Simulation summary

Task: estimate the r2SCAN+U result for CaAgCoF6 (Pmmm).
Answer: mass density 3.79 g/cm³ and decomposition energy (negative if stable) 107 meV per atom

Task: estimate the r2SCAN meta-GGA result for NiMn3 (P6_3/mmc, No. 194).
Answer: site magnetic moment (max.) 3.70 μB, volume magnetization μ0M 0.80 T, magnitude of the spin polarisation P at the Fermi energy 39 % and energy gain of the FM state over the most stable alternative spin configuration -199 meV per magnetic atom

Task: estimate the r2SCAN meta-GGA result for CrYLaO6 (P1, No. 1).
Answer: atomic volume 13.7 Å3/atom

Q: What does r2SCAN meta-GGA give for ReSi2O6 (P-31m, No. 162)?
A: The magnetization M is 0.00 μ_B/atom.

Q: What does r2SCAN meta-GGA give for In7Si2 (P4/mmm)?
A: The mass density is 6.53 g/cm³, the crystal binding energy relative to isolated atoms is 2.77 eV/atom and the density of states at the Fermi energy is 0.41 per eV per atom.

Q: What does r2SCAN+U give for V7Fe8O24 (P1, No. 1)?
A: The mass density is 4.91 g/cm³ and the decomposition energy (negative if stable) is 54 meV per atom.

Q: What does r2SCAN+U give for Na2AgCoF7 (C2/c)?
A: The mass density is 3.88 g/cm³.

Task: estimate the r2SCAN meta-GGA result for AgRbF3 (Pm-3m, No. 221).
Answer: magnetization M 0.00 μ_B/atom